Calculated properties

HSE run on Cs4Ac3BiS8 in R-3m finished: calculated band gap with SOC = 2.81 eV
r²SCAN run on La2Pt4InSn3 in P-4m2 finished: calculated band gap with SOC = 0.00 eV
r²SCAN+rVV10 run on Ca2Sc2Sb2P in I4/mmm finished: calculated band gap with SOC = 0.00 eV
r²SCAN run on VRhIr in Cmcm finished: calculated band gap with SOC = 0.00 eV
r²SCAN run on V2WB6 in P6/mmm finished: calculated band gap with SOC = 0.00 eV
r²SCAN run on Mg4GaSn in P4/mmm finished: calculated band gap with SOC = 0.00 eV
HSE run on InSnSb in P63mc finished: calculated band gap with SOC = 0.00 eV
HSE run on Y5Sc3Sb8 in R-3m finished: calculated band gap with SOC = 0.00 eV
r²SCAN run on Sr2RuAuN in P4/mmm finished: calculated band gap with SOC = 0.00 eV
r²SCAN run on HfFe4Au in F-43m finished: calculated band gap with SOC = 0.00 eV
r²SCAN run on Ba4IrSn in C2/c finished: calculated band gap with SOC = 0.00 eV
r²SCAN run on HfFe4P12 in Im-3 finished: calculated band gap with SOC = 0.00 eV
r²SCAN run on AgAu7In2Sn2 in I4/mmm finished: calculated band gap with SOC = 0.00 eV
HSE run on BaCaAu2Sb2 in P-3m1 finished: calculated band gap with SOC = 0.00 eV
r²SCAN run on Pd2Pt2Cu in R-3m finished: calculated band gap with SOC = 0.00 eV
r²SCAN run on HfCrZn4 in F-43m finished: calculated band gap with SOC = 0.00 eV
r²SCAN run on Y3PtZn2 in P-3m1 finished: calculated band gap with SOC = 0.00 eV
HSE run on Ba4HfTi3O12 in I4mm finished: calculated band gap with SOC = 3.59 eV
r²SCAN run on Sr4Cu2Au5 in P2/m finished: calculated band gap with SOC = 0.00 eV
r²SCAN run on Ti4Rh5Pt4 in I4/m finished: calculated band gap with SOC = 0.00 eV
r²SCAN run on V3Rh3Ir2 in Immm finished: calculated band gap with SOC = 0.00 eV
HSE run on Au5InTe in P4/mmm finished: calculated band gap with SOC = 0.00 eV
r²SCAN run on CmRuCu in Imma finished: calculated band gap with SOC = 0.00 eV
r²SCAN run on HfFeAs in P4/nmm finished: calculated band gap with SOC = 0.00 eV